First-principles data

| Compound | Symmetry | Case | Theory | Remark | Result | expt. |
|---|---|---|---|---|---|---|
| orthorhombic Nb$_2$AlC$_2$ | Immm | lattice parameters set to ZrNb$_2$C$_2$ values | MS1 | - | electronic density of states near the Fermi level (within about 0.2 eV) 0.476 states/eV per atom | - |
| orthorhombic dicalcium cuprate | Immm | -1% axial strain in the [100] direction | PET-OMat-S (machine-learned potential) | - | energy difference ΔE with respect to the unstrained lattice 0.642 meV/atom; longitudinal stress in uniaxial tension (+) or compression (−) -1.632 GPa | - |
| tetragonal PbBaF$_4$ | P4/mmm | - | HSE06 hybrid DFT | - | theoretical lowest direct bandgap 6.407 eV; hole conductivity effective mass (directional harmonic mean) 2.382 mₑ | - |
| cubic thallium vanadium sulfide | I$\bar{4}$3m | - | r2SCAN meta-GGA | - | lattice parameter a 7.590 Å; mass density 6.018 g/cc; mean nearest-neighbour distance 2.509 Å; average S nearest-neighbor distance 2.155 Å | a = 7.497 Å (cubic), density 6.24 g/cm³ (cubic) |
| tetragonal ordered Cd$_{0.8}$Mg$_{0.2}$Se | I$\bar{4}$m2 | - | r2SCAN meta-GGA | - | hole conductivity effective mass (directional harmonic mean) 0.328 mₑ | - |
| monoclinic AlZnPd$_3$Ca | P2/m | - | PET-OMat-S (machine-learned potential) | - | volume per atom 18 Å³ per atom | - |
| NbCo4Al | F-43m | +1.5% uniaxial strain along [001] | r2SCAN meta-GGA | - | mass density 8.251 g/cc; mean nearest-neighbour distance 2.431 Å; minimum first-shell coordination distance d$_{min}$ of Co 2.287 Å; maximum first-shell bond length around cobalt 2.359 Å; strain averaged over the two transverse directions -0.509 % | - |
| tetragonal PtCaSiN | P4/nmm | - | r2SCAN meta-GGA | - | mass density 7.224 g/cc; mean nearest-neighbour distance 2.019 Å; lattice parameter a 3.860 Å; cell length c 8.554 Å; Pt-site bond length averaged over the 4 nearest neighbours 2.423 Å | - |
| tetragonal TiMgBaSe$_4$ | P4/nbm | - | RS-DDH | - | theoretical band gap 3.4 eV | - |
| hexagonal BeCsAs | P6$_3$/mmc | - | GW (G0W0 from PBE) | - | theoretical lowest direct bandgap 1.540 eV | - |
| tetragonal MgRb$_2$I$_2$Cl$_2$ | I4/mmm | - | DFT (PBEsol) | - | bulk modulus K 15 GPa | - |
| trigonal ordered In$_{0.5}$Al$_{1.5}$NAs | P3m1 | - | r2SCAN meta-GGA | without LO-TO splitting | ω$_{max}$(Γ) 688 1/cm | - |
| monoclinic Ba$_4$PI$_4$Br | C2/m | biaxially strained by -1.6% in the (100) plane | r2SCAN meta-GGA | - | maximum first-shell bond length around iodine 3.630 Å; perpendicular strain ε$_⊥$ along the (100) normal 0.623 % | - |
| hexagonal ordered Ba$_{0.5}$Sr$_{0.5}$As | P$\bar{6}$m2 | - | rVV10 | doubtful: it includes the strain energy of another functional's geometry | ΔH$_f$ -1.1 eV atom⁻¹ | - |
| tetragonal ordered Mg$_{0.5}$Cd$_{0.25}$Zn$_{0.25}$Te | P$\bar{4}$m2 | - | DFT (PBEsol) | - | bulk modulus K 40 GPa | - |
| HfZrCB | P4/mmm | - | DFT-LDA | - | electronic density of states near the Fermi level (within about 0.2 eV) 0.344 states/eV per atom; avg. Fermi velocity v$_F$ 6.921 10⁵ m/s; Hill shear modulus 137.8 GPa; aggregate Young's modulus Y (VRH) 341.3 GPa; elastic stiffness c11 384.2 GPa; elastic stiffness c12 174.4 GPa | - |
| tetragonal AuNaC$_2$ | P4/mmm | - | RPA@r2SCAN | - | ΔH$_f$ 0.2 eV atom⁻¹ | - |
| cubic AuZnV$_6$ | Pm$\bar{3}$ | - | r2SCAN meta-GGA | - | volume per atom 14 Å³ per atom | - |
| YScGe2O7 | C2 | - | DFT (PBEsol) | - | volume per atom 13 Å³ per atom | - |
| trigonal Os$_2$SrO$_6$ | P$\bar{3}$1m | - | SevenNet-l3i5 (machine-learned potential) | - | Hill shear modulus 29.07 GPa; aggregate Young's modulus Y (VRH) 77.98 GPa; elastic stiffness c11 175.1 GPa; elastic stiffness c12 109.7 GPa; elastic stiffness c13 46.50 GPa; elastic stiffness c33 79.51 GPa | - |
| In2Mg | I4/mcm | - | HSE06 hybrid DFT | - | ΔH$_f$ 0.0 eV atom⁻¹ | - |
| tetragonal Tl$_2$AsF$_5$ | I4mm | - | HSE06 hybrid DFT | - | theoretical band gap 4.7 eV | - |
| orthorhombic CuPt$_2$W | Cmmm | - | HSE06 hybrid DFT | - | theoretical band gap 0.0 eV | - |
| monoclinic In$_3$Sc$_6$CdMg$_2$ | C2/m | biaxially strained by +1.2% in the (100) plane | r2SCAN meta-GGA | - | maximum first-shell bond length around cadmium 3.368 Å; perpendicular strain ε$_⊥$ along the (100) normal -1.013 % | - |